## Na2FeAlSi4O12 (space group C2)
r2SCAN+U results
shortest Si–O bond length: 1.60 angstrom
shortest Al–O bond length: 1.87 angstrom
shortest Fe–O bond length: 1.93 angstrom
shortest Na–O bond length: 2.37 angstrom

## calcium europium copper oxide (CaEu2Cu2O6) (space group C2/c)
DFT-r2SCAN results
shortest Cu–O bond length: 1.90 angstrom
shortest Eu–O bond length: 2.30 angstrom
shortest Ca–O bond length: 2.32 angstrom

## barium tin oxide (Ba3Sn2O7) (space group Cmmm)
r2SCAN+rVV10 results
shortest Sn–O bond length: 2.03 angstrom
shortest Ba–O bond length: 2.81 angstrom

## Rb2WBr4Cl2 (space group C2/m)
r2SCAN+U+rVV10 results
shortest W–Cl bond length: 2.37 angstrom
shortest W–Br bond length: 2.57 angstrom
shortest Rb–Cl bond length: 3.40 angstrom

## Na3AsS4 (space group I-43m)
DFT-r2SCAN results
shortest As–S bond length: 2.18 angstrom
shortest Na–S bond length: 2.88 angstrom

## TiGeSb (space group P4/nmm)
DFT-r2SCAN results
minimum Ge–Ge interatomic distance: 2.62 angstrom
shortest Ti–Ge bond length: 2.75 angstrom
shortest Ti–Sb bond length: 2.85 angstrom

## francium potassium sodium antimonide (FrKNaSb) (space group P-3m1)
r2SCAN+rVV10 results
shortest Na–Sb bond length: 3.27 angstrom
shortest K–Sb bond length: 3.65 angstrom
shortest Fr–K bond length: 3.91 angstrom

## Ru5Rh intermetallic (space group Amm2)
DFT-r2SCAN results
minimum Ru–Ru interatomic distance: 2.63 angstrom
shortest Ru–Rh bond length: 2.65 angstrom

## barium copper hydride (Ba7Cu3H17) (space group P31c)
DFT-r2SCAN results
shortest Cu–H bond length: 1.62 angstrom
minimum H–H interatomic distance: 2.33 angstrom
shortest Ba–H bond length: 2.49 angstrom

## lithium yttrium bromide (Li3YBr6) (space group C2)
r2SCAN+rVV10 results
shortest Li–Br bond length: 2.70 angstrom
shortest Y–Br bond length: 2.78 angstrom

## RbNbOBr4 (space group C2)
r2SCAN+rVV10 results
shortest Nb–O bond length: 1.76 angstrom
shortest Nb–Br bond length: 2.55 angstrom
shortest Rb–Br bond length: 3.40 angstrom

## SrTh(PO4)2 (space group C2)
DFT-r2SCAN results
shortest P–O bond length: 1.51 angstrom
shortest Th–O bond length: 2.37 angstrom
shortest Sr–O bond length: 2.56 angstrom